Calculated properties

Task: estimate the LDA result for Na1 O5 P1 Zr1 (C2/c).
Answer: calculated electronic band gap 4.0 eV

Task: estimate the SCAN result for Ca1 Ge1 O1 (P4/nmm) (on the lattice of CaGeN).
Answer: calculated electronic band gap 0.0 eV